Computed values

PBE+D3(BJ) run on ordered Hf0.5Zr0.5TaS4 (space group P2/m, no. 10) finished: mean Ta–neighbor distance (6 nearest neighbors) = 2.475 Å